DFT results

B2GP-PLYP-D3(BJ)//ωB97X-D3(BJ) predicts that gaseous RuF2(NH2) (name: amidodifluororuthenium) (remark: a ground state's spin is unsure) has an electronic energy of the quartet relative to the doublet of 0.05 eV.

ωB97M-V//ωB97X-D3(BJ) gives gaseous FeI(CO)3 (name: tricarbonyliodoiron) (remark: a ground state's spin is unsure) an electronic energy of the quartet relative to the doublet of -0.02 eV.

PBE0-D3(BJ)//ωB97X-D3(BJ) predicts that gaseous WSCl2⁻ (doublet, anion of: dichlorosulfidotungsten) (remark: a ground state's spin is unsure) has an electronic energy of the quartet relative to the doublet of -0.14 eV.

r²SCAN-D4//ωB97X-D3(BJ) gives gaseous Os(OH)3 (name: trihydroxoosmium) an electronic energy of the quartet relative to the doublet of 0.38 eV.

PBE0-D3(BJ)//ωB97X-D3(BJ) gives gaseous RuOI2⁻ (doublet, anion of: diiodooxoruthenium) an electronic energy of the quartet relative to the doublet of 0.22 eV.

r²SCAN-D4//ωB97X-D3(BJ) gives gaseous Ru(MeCp)H⁻ (doublet, anion of: hydrido(methylcyclopentadienyl)ruthenium) (remark: a ground state's spin is unsure) an electronic energy of the quartet relative to the doublet of 0.13 eV.

ωB97M-V//ωB97X-D3(BJ) gives gaseous HfCpCl⁻ (doublet, anion of: chloro(cyclopentadienyl)hafnium) an electronic energy of the quartet relative to the doublet of 0.52 eV.

B2GP-PLYP-D3(BJ)//ωB97X-D3(BJ) gives gaseous IrCp(NH3)⁻ (doublet, rearranged, anion of: ammine(cyclopentadienyl)iridium) (remark: spin-contaminated) an electronic energy of the quartet relative to the doublet of 0.34 eV.

ωB97M-V//ωB97X-D3(BJ) gives gaseous RuCl3(OH)⁺ (doublet, cation of: trichloro(hydroxo)ruthenium) an electronic energy of the quartet relative to the doublet of 0.41 eV.

r²SCAN-D4//ωB97X-D3(BJ) gives gaseous CoCp(CO)(NH3)⁺ (doublet, cation of: ammine(carbonyl)(cyclopentadienyl)cobalt) an electronic energy of the quartet relative to the doublet of 1.02 eV.

B2GP-PLYP-D3(BJ)//ωB97X-D3(BJ) predicts that gaseous MoCl2(CO)2⁺ (doublet, cation of: dicarbonyldichloromolybdenum) has an electronic energy of the quartet relative to the doublet of 0.47 eV.

PBE0-D3(BJ)//ωB97X-D3(BJ) predicts that gaseous MoO(NH2)2⁻ (doublet, anion of: diamidooxomolybdenum) has an electronic energy of the quartet relative to the doublet of 0.19 eV.

ωB97M-V//ωB97X-D3(BJ) predicts that gaseous NiF(dmamp)⁺ (doublet, cation of: (1-dimethylamino-2-methyl-2-propoxo)fluoronickel) has an electronic energy of the quartet relative to the doublet of 0.43 eV.

ωB97M-V//ωB97X-D3(BJ) predicts that gaseous RuHCl3⁺ (doublet, rearranged, cation of: trichlorohydridoruthenium) (remark: a ground state's spin is unsure) has an electronic energy of the quartet relative to the doublet of 0.48 eV.

ωB97M-V//ωB97X-D3(BJ) gives gaseous IrCl3⁻ (doublet, anion of: iridium trichloride) (remark: a ground state's spin is unsure) an electronic energy of the quartet relative to the doublet of 0.12 eV.

B2GP-PLYP-D3(BJ)//ωB97X-D3(BJ) predicts that gaseous Ru(N2)⁻ (doublet, anion of: (dinitrogen)ruthenium) has an electronic energy of the quartet relative to the doublet of 0.36 eV.

B2GP-PLYP-D3(BJ)//ωB97X-D3(BJ) predicts that gaseous FeCp(SiH3)(CO)⁻ (doublet, anion of: carbonyl(cyclopentadienyl)(silyl)iron) (remark: spin-contaminated) has an electronic energy of the quartet relative to the doublet of 0.40 eV.

B2GP-PLYP-D3(BJ)//ωB97X-D3(BJ) gives gaseous Ru(PhEt)⁺ (doublet, cation of: (ethylbenzene)ruthenium) an electronic energy of the quartet relative to the doublet of 0.55 eV.